Calculated properties

MgCu3 (space group Pm-3m) by DFT-r2SCAN => minimum magnesium–copper bond distance d_min 2.63 angstrom
strontium tantalum oxynitride (SrTaO2N) (space group Ama2) by DFT-r2SCAN => number of 5d electrons per tantalum atom in filled states 2.5, barycentre of the filled part of the Ta 5d band referenced to the valence band edge E_v -4.32 eV, number of 2p electrons per oxygen atom in filled states 5.1, barycentre of the filled part of the O 2p band referenced to the valence band edge E_v -3.71 eV, number of 2p electrons per nitrogen atom in filled states 4.3, barycentre of the filled part of the N 2p band referenced to the valence band edge E_v -2.36 eV
Cs2TlCeF6 (space group Fm-3m) by DFT-HSE06 => largest absolute integrated magnetization in any Ce atomic sphere 0.93 μ_B
Sr2Cu3Zn (space group Fmmm) by DFT-r2SCAN => V/N 22.9 Å3/atom
K3VO4·7H2O (space group P21) by DFT-r2SCAN => average net Bader charge per K atom 0.89 e, average net Bader charge per V atom 2.24 e, average net Bader charge per O atom -1.24 e, average net Bader charge per H atom 0.62 e
WCo2Rh (space group Amm2) by DFT-r2SCAN => DOS(E_F) (with SOC) 0.52 per eV per atom, binding energy per atom relative to free atoms (SOC included) 5.53 eV atom⁻¹
CrMnZn (space group Imm2) by DFT-r2SCAN => stiffness coefficient c11 137 GPa, stiffness coefficient c12 98.1 GPa, stiffness coefficient c13 37.2 GPa, stiffness coefficient c22 124 GPa, stiffness coefficient c23 58.3 GPa, stiffness coefficient c33 191 GPa
Y2Pt4Ga3Ge (space group P-4m2) by DFT-r2SCAN => V/N 18.2 Å3/atom
cubic zirconia (space group Fm-3m) by GW (G0W0@r²SCAN) => calculated band gap 5.25 eV; vs measured: band gap = 5.8 eV (cubic fluorite, indirect)
C18H22N4O6 (space group P-1) by r²SCAN+rVV10 => electron effective mass m_n* (density of states) 3.6 m0, 300 K effective density of conduction-band states N_C 1.7e+20 cm^-3, energy distance from the lowest conduction band to the next 0.09 eV, m_h 35 m0, valence band DOS mass 15 m0, effective density of states in the valence band at room temperature 1.5e+21 cm^-3
ScMgNi2 (space group P4/mmm) by DFT-r2SCAN => L* value 72, colour parameter a* 8, CIELAB b* 2, chroma (C*_ab) 8
ThPtGa (space group P-62m) by DFT-r2SCAN => stiffness coefficient c11 180 GPa, stiffness coefficient c12 75.3 GPa, stiffness coefficient c13 116 GPa, stiffness coefficient c33 216 GPa, stiffness coefficient c44 54.7 GPa
Sc2RhPtGa4 (space group Amm2) by DFT-r2SCAN => K_0 127 GPa
CsCrNpS4 (space group P-1) by r²SCAN+rVV10 => net magnetization 0.37 T
Ba2CuAu6Sn (space group C2/m) by DFT-r2SCAN => average net Bader charge per Ba atom 1.43 e, average net Bader charge per Cu atom 0.25 e, average net Bader charge per Au atom -0.62 e, average net Bader charge per Sn atom 0.60 e
Ti6NbIr5 (space group Cmmm) by DFT-r2SCAN => reflectance at a wavelength of 450 nm 53 %, reflectance at a wavelength of 550 nm 62 %, reflectance at a wavelength of 633 nm 65 %, reflectance at a wavelength of 650 nm 65 %